DFT results

* CrBO4(100) surface (I-4, no. 82), 4.6 Å thick: WC net magnetic moment μ 0.17 μ_B/atom
* SrMn2Ge2 (Fmmm): PBEsol+SOC (remark: doubtful: the result may owe much to the strain of another method's geometry) net magnetic moment μ 1.31 μ_B/atom
* SrIrRhO6 (P312): TPSS net magnetic moment μ 0.22 μ_B/atom
* KNaLiNiO2 (I-4m2, no. 119): PBEsol+SOC net magnetic moment μ 0.17 μ_B/atom
* Nb2Cu3Al(10-10) surface (P63/mmc, no. 194), 4.3 Å thick: HSE12s net magnetic moment μ 0.00 μ_B/atom
* U3Ru2RhSn3 (P-6, no. 174): PBEsol net magnetic moment μ 0.53 μ_B/atom
* ZrFeSb(11-20) surface (P63mc, no. 186), 6.5 Å thick: HSE06 net magnetic moment μ 0.66 μ_B/atom
* Fe2Ni5(11-20) surface (R-3m, no. 166), 3.7 Å thick: PBEsol net magnetic moment μ 1.33 μ_B/atom
* Fe2HfSi2(010) surface (Pbcm, no. 57), 10.4 Å thick: PBEsol (remark: doubtful) net magnetic moment μ 0.18 μ_B/atom
* alpha-MnS (Fm-3m, no. 225): HSE06 net magnetic moment μ 2.50 μ_B/atom
* perovskite InCrO3(001) surface, 10.3 Å thick: LDA+U (remark: not the ground state) net magnetic moment μ 0.60 μ_B/atom
* CeTeCl (P4/nmm), (100) surface, 6.6 Å film: PBEsol+SOC net magnetic moment μ 0.32 μ_B/atom
* Fe3Pt2Ni (C2/m), (100) surface, 19.2 Å film: HSE06 net magnetic moment μ 1.85 μ_B/atom
* CoIn (P6/mmm): HSE06 net magnetic moment μ 0.85 μ_B/atom
* Co4Ru2NiPdCu6 (Amm2): PBEsol net magnetic moment μ 0.32 μ_B/atom
* VCl3 (P-31m, no. 162), 2D sheet, 1-layer: PBEsol net magnetic moment μ 0.50 μ_B/atom
* DyVO4 (I41/a): r²SCAN net magnetic moment μ 0.83 μ_B/atom
* SrNiF4, (010) film, about 7 Å thick (on the ordered crystal's own axes), with Br for the outermost F: PBEsol net magnetic moment μ 0.33 μ_B/atom
* PtNi3(100) surface (I4/mmm, no. 139), 7.2 Å thick: PBEsol net magnetic moment μ 0.62 μ_B/atom
* CaMnF6 (Fm-3m, no. 225): MS-B86bl net magnetic moment μ 0.38 μ_B/atom
* CrPd3Au(001) surface (C2/c, no. 15), 4.5 Å thick: r²SCAN (remark: not the ground state) net magnetic moment μ 0.78 μ_B/atom
* Ti3Co2 (P4/mmm), (110) surface, 4.2 Å film: r²SCAN (remark: doubtful: two programs disagree under PBEsol) net magnetic moment μ 0.07 μ_B/atom
* NbRhAl2, film, in (110) orientation,, approximately 8 Å thick, indexed in the ordered unit cell, with Co on the outermost Al sites: PBEsol net magnetic moment μ 0.09 μ_B/atom
* PrMnGe (P4/nmm, no. 129): HSE06 net magnetic moment μ 2.23 μ_B/atom
* YFeF6 (Fm-3m, no. 225): r²SCAN net magnetic moment μ 0.62 μ_B/atom
* FePdNi4(110) surface (C2/m, no. 12), 6.4 Å thick: PBEsol net magnetic moment μ 1.00 μ_B/atom
* FeRu5Sn6 (C2/m): PBEsol net magnetic moment μ 0.37 μ_B/atom
* FeCN2(11-20) surface (P63/mmc, no. 194), 7.6 Å thick: HISS (remark: not the ground state) net magnetic moment μ 1.00 μ_B/atom
* Ni5Si (C2/m): r²SCAN net magnetic moment μ 0.26 μ_B/atom
* Fe2Pt2Ni5(100) surface (C2/m, no. 12), 12.0 Å thick: r²SCAN+rVV10 net magnetic moment μ 1.21 μ_B/atom
* Mn4CuS8(001) surface (F-43m, no. 216), 13.8 Å thick: HSEsol (remark: not the ground state) net magnetic moment μ 1.00 μ_B/atom
* VMnFeAl(110) surface (F-43m, no. 216), 8.0 Å thick: PBEsol (remark: doubtful) net magnetic moment μ 0.47 μ_B/atom